Simulation summary

| Crystal | Case | Functional | Remark | Result |
|---|---|---|---|---|
| (Er + Ta)-doped rutile TiO<sub>2</sub> (16-f.u. cell, Ti sites substituted with 1 Er and 1 Ta) | most stable configuration found, cell and ions fully relaxed, Cm symmetry, ideal rutile axes (a ≤ b) | r2SCAN+rVV10 | not checked against measurements; the rutile cell can't hold a distortion that may lower it; functionals disagree on how polar it is; undoped rutile TiO2 comes out much too soft; includes local shifts around the defects | mean polar displacement of Ti along a 0.003 Å; mean polar displacement of Ti along b 0.003 Å; mean polar displacement of Ti along c 0.041 Å |
| defective anatase TiO<sub>2</sub> (12 f.u. cell, 4 Ti → P, 1 Ti vacancy) | most favorable arrangement found, P1 symmetry, no external stress, a ≤ b in the ideal anatase frame | DFT-LDA | not checked against measurements; the anatase cell is partly reconstructed; includes local shifts around the defects | mean polar displacement of Ti along a 0.005 Å; mean polar displacement of Ti along b 0.082 Å; mean polar displacement of Ti along c 0.022 Å; ionic polarization from formal charges 15.0 μC/cm² |
| anatase TiO<sub>2</sub> co-doped with 1 Lu on Ti and 1 F on O sites per 16 formula units | stress-free Pm cell, most stable ordering found, in the frame of the ideal anatase cell with a ≤ b | DFT (PBEsol) | not checked against measurements; functionals disagree on whether it's polar; includes local shifts around the defects | mean polar displacement of Ti along a 0.000 Å; mean polar displacement of Ti along b 0.005 Å; mean polar displacement of Ti along c 0.018 Å |
| perovskite CaTiO<sub>3</sub> with 2 Ca replaced by Na and 2 Ti by Nb in a supercell of 8 formula units | single quasirandom supercell with P1 symmetry at zero stress, pseudocubic axes a, b, c from shortest to longest | DFT (PBEsol) | not checked against measurements; the perovskite cell's tilts and polarity may come from its cation order; includes local shifts around the defects | mean polar displacement of Ti along a 0.012 Å; mean polar displacement of Ti along b 0.046 Å; mean polar displacement of Ti along c 0.110 Å |